Simulation summary

[r2SCAN] (041) Hf₂TaAl surface (Cmcm, #63): surface energy σ = 2.20 J m⁻²
[r2SCAN] ReRuOsB₆ (Amm2, #38): formation energy per atom = -0.36 eV/atom
[HSE06, of the electrons alone, at long wavelengths] BaAgTiNbO₆ (F4̄3m, #216): birefringence = 0.000, optical index n = 2.379
[r2SCAN] NiP (Fm3̄m, #225): B0 = 62 GPa
[a fit to the RPA's screening (on r²SCAN's bands)] KVCl₆ (R3̄, #148): screening parameter = 1.22 Å⁻¹
[r²SCAN+U] Li₂PbNiO₄ (P4₁22, #91): formation energy per atom = -1.53 eV/atom
[r²SCAN+rVV10] MgCdZnAs₂ (P2₁/m, #11): magnetization M = 0.00 Bohr magnetons per atom
[r²SCAN+rVV10] CuSiPS (R3m), (11-20) surface: ionisation energy = 5.14 eV
[r²SCANh] Tl2Ag2HgZn3As4Se12 (C2): theoretical VBM–CBM gap = 1.84 eV
[r²SCANh] CsPbBi (C222₁, #20): magnetization M = 0.00 Bohr magnetons per atom
[HSEsol] Cs₂SnI₂Cl₄ (I4/mmm, #139): theoretical minimum direct energy gap = 2.38 eV, theoretical SOC-corrected band gap = 2.13 eV, ρ_calc = 4.08 g/cm³, energy relative to competing phases = 18 meV per atom
[r2SCAN] Hf3SnN (Cmcm): shear modulus = 59 GPa, tensile modulus = 158 GPa